Computed values

Formula & Symmetry & System & Theory & Remark & Result \\
\hline
Cu₂ZnGeSe₄ (copper zinc germanium selenide) & Fmm2 & - & DFT-PBEsol & - & 589 nm reflectivity 27.71 %; refractive index at a wavelength of 589 nm 3.062; 589 nm extinction coefficient 0.666; refractive index at a wavelength of 193 nm 2.041; 193 nm extinction coefficient 2.186 \\
Sc3Pd2PtSn3 & P-6 & - & DFT-PBEsol & - & 589 nm reflectivity 54.58 %; refractive index at a wavelength of 589 nm 3.763; 589 nm extinction coefficient 3.233; refractive index at a wavelength of 193 nm 1.353; 193 nm extinction coefficient 2.294 \\
Ti₂PtAl₃ & P6₃/mmc & - & BEEF-vdW & doubtful & 589 nm reflectivity 52.79 %; refractive index at a wavelength of 589 nm 2.832; 589 nm extinction coefficient 3.051; refractive index at a wavelength of 193 nm 1.269; 193 nm extinction coefficient 2.442 \\
Zn3BN3 & P4/mmm & - & DFT-PBEsol & - & 589 nm reflectivity 18.94 %; refractive index at a wavelength of 589 nm 2.532; 589 nm extinction coefficient 0.142; refractive index at a wavelength of 193 nm 2.526; 193 nm extinction coefficient 1.570 \\
ScPdSn & P6̄2m & - & TM & - & 589 nm reflectivity 52.52 %; refractive index at a wavelength of 589 nm 3.731; 589 nm extinction coefficient 3.009; refractive index at a wavelength of 193 nm 1.244; 193 nm extinction coefficient 2.116 \\
GeS₂ (germanium disulfide) & P4₂/nmc & substitutional Pt on the Ge site (Pt(Ge)), 1 in 8 & DFT (LDA) & - & 589 nm reflectivity 32.15 %; refractive index at a wavelength of 589 nm 3.108; 589 nm extinction coefficient 1.202; refractive index at a wavelength of 193 nm 1.889 \\
Cr₃CN & Cmcm & - & DFT-PBEsol & - & 589 nm reflectivity 62.31 %; refractive index at a wavelength of 589 nm 2.766; 589 nm extinction coefficient 3.895; refractive index at a wavelength of 193 nm 1.890; 193 nm extinction coefficient 2.602 \\
ZnCdSe2 & Pmn21 & - & DFT-HSE06 & doubtful: the k-mesh, or the interpolation on it, may be too coarse & 589 nm reflectivity 19.85 %; refractive index at a wavelength of 589 nm 2.606; 589 nm extinction coefficient 0.049 \\